PET-OMat-S+D3(BJ) (machine-learned potential) predicts that ordered In0.25Ga0.75Te0.375Se0.625 (P3m1, No. 156) has an elastic constant C44 of 9.08 GPa and a Poisson's ratio (Voigt–Reuss–Hill average) of 0.255.
SevenNet-0 (machine-learned potential) gives ordered Ge2.5Si0.5N4 (I-4, No. 82) an elastic constant C44 of 135.0 GPa, a Poisson's ratio (Voigt–Reuss–Hill average) of 0.279 and a Vickers hardness (empirical model) of 14.63 GPa.
PET-OMat-S (machine-learned potential) predicts that Al2 C6 Ta7 Ti1 (P3m1, No. 156) has an elastic constant C44 of 163.1 GPa and a Poisson's ratio (Voigt–Reuss–Hill average) of 0.227.
PET-OMat-S (machine-learned potential) predicts that Mn1 S2 Zn1 (P4/mmm, No. 123) has an elastic constant C44 of 39.21 GPa, a Poisson's ratio (Voigt–Reuss–Hill average) of 0.262, a polycrystalline longitudinal elastic wave velocity v_l of 5.222 km/s, a transverse elastic wave velocity in the polycrystal of 2.967 km/s and an elastic Debye temperature θ_D of 382.0 K.
PET-OMat-S (machine-learned potential) predicts that CdMnTe2 (P-3m1) has an elastic constant C44 of 6.80 GPa.
SevenNet-0 (machine-learned potential) gives C2 Ta1 V1 (P4/mmm, No. 123) an elastic constant C44 of 73.76 GPa, a Poisson's ratio (Voigt–Reuss–Hill average) of 0.354, a polycrystalline longitudinal elastic wave velocity v_l of 6.726 km/s, a transverse elastic wave velocity in the polycrystal of 3.195 km/s and an elastic Debye temperature θ_D of 492.9 K.
SevenNet-l3i5 (machine-learned potential) gives AuCu3Sn4 (P-3m1) an elastic constant C44 of 26.70 GPa.
MACE-MPA-0 (machine-learned potential) predicts that Hf2Ta2VC5 (R3m) has an elastic constant C44 of 229.8 GPa and a Poisson's ratio (Voigt–Reuss–Hill average) of 0.228.
SevenNet-0 (machine-learned potential) gives Al3 Cu1 Ir1 Ni1 (P4mm, No. 99) (remark: doubtful: it relaxed to a cell whose proportions differ from the given one's by over 8%) an elastic constant C44 of 34.14 GPa and a Poisson's ratio (Voigt–Reuss–Hill average) of 0.424.
PET-MAD-S 1.6+D3(BJ) (machine-learned potential) gives Ga3PAsSb (P3m1) an elastic constant C44 of 35.31 GPa, a Poisson's ratio (Voigt–Reuss–Hill average) of 0.248, a Vickers hardness (empirical model) of 5.845 GPa, a polycrystalline longitudinal elastic wave velocity v_l of 4.736 km/s, a transverse elastic wave velocity in the polycrystal of 2.742 km/s and an elastic Debye temperature θ_D of 316.4 K.
PET-OMAD-S+D3(BJ) (machine-learned potential) predicts that ordered GeS1.75Se0.25 (P3m1, No. 156) has an elastic constant C44 of 13.28 GPa and a maximum zone-centre phonon frequency ω_max of the modelled cell of 408.1 cm⁻¹.
PET-OMat-S (machine-learned potential) gives Ge1 Pd6 Si2 (P-62m, No. 189) an elastic constant C44 of 80.40 GPa, a Poisson's ratio (Voigt–Reuss–Hill average) of 0.396, a polycrystalline longitudinal elastic wave velocity v_l of 4.718 km/s, a transverse elastic wave velocity in the polycrystal of 1.958 km/s and an elastic Debye temperature θ_D of 268.7 K.
MACE-MPA-0 (machine-learned potential) gives NaLiTa2O6 (R3) an elastic constant C44 of 65.38 GPa, a maximum zone-centre phonon frequency ω_max of the modelled cell of 916.8 cm⁻¹, a Poisson's ratio (Voigt–Reuss–Hill average) of 0.222, a polycrystalline longitudinal elastic wave velocity v_l of 5.347 km/s, a transverse elastic wave velocity in the polycrystal of 3.197 km/s and an elastic Debye temperature θ_D of 463.8 K.
MACE-MPA-0 (machine-learned potential) gives C2 Sc3 Tl2 V3 (P-4m2, No. 115) an elastic constant C44 of 55.20 GPa and a Poisson's ratio (Voigt–Reuss–Hill average) of 0.257.
PET-MAD-S 1.6 (machine-learned potential) gives ordered Cd0.5Hg0.5S0.5Se0.5 (P3m1, No. 156) an elastic constant C44 of 12.22 GPa, a Poisson's ratio (Voigt–Reuss–Hill average) of 0.372, a polycrystalline longitudinal elastic wave velocity v_l of 3.347 km/s, a transverse elastic wave velocity in the polycrystal of 1.512 km/s and an elastic Debye temperature θ_D of 168.2 K.
SevenNet-l3i5 (machine-learned potential) gives O3 S3 Sc4 (R32, No. 155) an elastic constant C44 of 43.56 GPa, a Poisson's ratio (Voigt–Reuss–Hill average) of 0.337, a polycrystalline longitudinal elastic wave velocity v_l of 6.705 km/s, a transverse elastic wave velocity in the polycrystal of 3.325 km/s and an elastic Debye temperature θ_D of 440.3 K.